Simulation summary

With r2SCAN+rVV10, we obtain for a 6-atom Al cluster on α-cristobalite SiO2(101) with 4.9 single silanols per nm² (unreacted with the surface) (remark: this method missed its lab check; may include a change of the surface itself; rests on an intact structure that is metastable against reacting with the surface; the flat form isn't level) an energy of the heaped or upright form less the flat-lying form of -0.90 eV.

With r2SCAN+rVV10, we obtain for a 5-atom Au cluster on the bare, p(2×2)-reconstructed Si(100) surface with buckled dimers (unreacted with the surface) (remark: this method missed its lab check) an energy of the heaped or upright form less the flat-lying form of 0.73 eV.

Calculations on a cluster of 5 Ni atoms on the clean β-Si$_3$N$_4$(0001) surface (unreacted with the surface) with rev-vdW-DF2 (remark: the same calculation in r2SCAN+rVV10 missed its lab check; the surface is metastable, as it has a lower form) yield an energy of the heaped or upright form less the flat-lying form of 0.60 eV.

With PBEsol, we obtain for aluminum cluster (n = 4) on a monolayer WSe$_2$ support (unreacted with the surface) (remark: the same calculation in r2SCAN+rVV10 missed its lab check) an energy of the heaped or upright form less the flat-lying form of 0.64 eV.

Calculations on a 3-atom Au cluster on hydroxylated α-Al$_2$O$_3$(0001), with 15.3 bridging OH per nm² (unreacted with the surface) with PBEsol (remark: the same calculation in r2SCAN+rVV10 missed its lab check; may include a change of the surface itself; the flat form isn't level) yield an energy of the heaped or upright form less the flat-lying form of -0.47 eV.

Calculations on Bi_5/c-TaN(100) (clean surface, distorted cubic substrate) (unreacted with the surface) with PBEsol (remark: the same calculation in r2SCAN+rVV10 missed its lab check; a larger cell may hold a lower, longer shape; a soft, vacancy-free slab, unlike the real crystal) yield an energy of the heaped or upright form less the flat-lying form of 0.63 eV.

Calculations on Rh_6 cluster on the clean α-MoO$_3$(010) surface (unreacted with the surface) with HSE06+D3(BJ)//r2SCAN+rVV10 (remark: the same calculation in r2SCAN+rVV10 missed its lab check; an atom lies within the surface; the program warned about an electronic state) yield an energy of the heaped or upright form less the flat-lying form of -0.49 eV.

Calculations on Fe4 cluster adsorbed on the bare TiN(111) surface with Ti termination (unreacted with the surface) with PBEsol (remark: the same calculation in r2SCAN+rVV10 missed its lab check; the slab's magnetism may be an artefact; its magnetic state differs between methods) yield an energy of the heaped or upright form less the flat-lying form of 1.47 eV.

Calculations on Al6 cluster adsorbed on the bare WC(0001) surface with W termination (unreacted with the surface) with r2SCAN+rVV10 (remark: this method missed its lab check; a much lower form may have been missed; a larger cell may hold a lower, longer shape; the heaped form may be barely stable, or a saddle) yield an energy of the heaped or upright form less the flat-lying form of 3.49 eV.

Calculations on a 5-atom Ni cluster on the bare AlN(10$\bar{1}$0) surface (unreacted with the surface) with rev-vdW-DF2 (remark: the same calculation in r2SCAN+rVV10 missed its lab check) yield an energy of the heaped or upright form less the flat-lying form of 0.24 eV.

Calculations on a 6-atom Ta cluster on monolayer 1T-HfS2 (unreacted with the surface) with PBEsol (remark: the same calculation in r2SCAN+rVV10 missed its lab check; rests on an intact structure that is metastable against reacting with the surface) yield an energy of the heaped or upright form less the flat-lying form of -1.65 eV.

Calculations on a 5-atom Mo cluster on monolayer WS2 (unreacted with the surface) with rev-vdW-DF2 (remark: the same calculation in r2SCAN+rVV10 missed its lab check; rests on an intact structure that is metastable against reacting with the surface) yield an energy of the heaped or upright form less the flat-lying form of -1.62 eV.

With rev-vdW-DF2, we obtain for a 3-atom Au cluster on the bare GaAs(110) surface (unreacted with the surface) (remark: the same calculation in r2SCAN+rVV10 missed its lab check) an energy of the heaped or upright form less the flat-lying form of 1.45 eV.

With rev-vdW-DF2, we obtain for a 5-atom Cu cluster on bare InP(110) (unreacted with the surface) (remark: the same calculation in r2SCAN+rVV10 missed its lab check; may include a change of the surface itself; an atom lies within the surface; rests on an intact structure that is metastable against reacting with the surface) an energy of the heaped or upright form less the flat-lying form of -0.26 eV.

Calculations on a 4-atom Co cluster on Ru(0001) (unreacted with the surface) with r2SCAN+rVV10 (remark: this method missed its lab check; the program warned about an electronic state) yield an energy of the heaped or upright form less the flat-lying form of 1.24 eV.

With rev-vdW-DF2, we obtain for a 4-atom nickel nucleus on the graphene surface (unreacted with the surface) (remark: the same calculation in r2SCAN+rVV10 missed its lab check) an energy of the heaped or upright form less the flat-lying form of -0.82 eV.

With rev-vdW-DF2, we obtain for a 3-atom Rh cluster on bare GaN(10-10) (unreacted with the surface) (remark: the same calculation in r2SCAN+rVV10 missed its lab check; the heaped form may be barely stable, or a saddle) an energy of the heaped or upright form less the flat-lying form of 1.81 eV.

With HSE06+D3(BJ)//r2SCAN+rVV10, we obtain for a 2-atom Cu cluster on bare Si0.5Ge0.5(100), with buckled dimers (p(2×2)) (unreacted with the surface) (remark: the same calculation in r2SCAN+rVV10 missed its lab check; an atom lies within the surface; the program warned about an electronic state) an energy of the heaped or upright form less the flat-lying form of 0.10 eV.

With RPBE, we obtain for adsorbed Au cluster of size n = 4 on Co(0001) (unreacted with the surface) (remark: the same calculation in r2SCAN+rVV10 missed its lab check; a larger cell may hold a lower, longer shape) an energy of the heaped or upright form less the flat-lying form of 0.45 eV.

Calculations on a 4-atom Sn cluster on the bare MgO(100) surface (unreacted with the surface) with r2SCAN+rVV10 (remark: this method missed its lab check; the flat form isn't level) yield an energy of the heaped or upright form less the flat-lying form of 1.55 eV.

With r2SCAN+rVV10, we obtain for a 4-atom Cu cluster on hydroxylated monoclinic HfO2(-111), with 2.3 terminal OH and 2.3 bridging OH per nm² (unreacted with the surface) (remark: this method missed its lab check) an energy of the heaped or upright form less the flat-lying form of 1.00 eV.

Calculations on a 2-atom Pt cluster on monolayer h-BN (unreacted with the surface) with PBEsol (remark: the same calculation in r2SCAN+rVV10 missed its lab check) yield an energy of the heaped or upright form less the flat-lying form of -0.33 eV.

With r2SCAN+rVV10, we obtain for a 3-atom Ir cluster on W(110) (unreacted with the surface) (remark: this method missed its lab check) an energy of the heaped or upright form less the flat-lying form of 2.98 eV.

With PBEsol, we obtain for a 4-atom Bi cluster on monolayer MoS2 (unreacted with the surface) (remark: the same calculation in r2SCAN+rVV10 missed its lab check; the flat form isn't level) an energy of the heaped or upright form less the flat-lying form of -1.78 eV.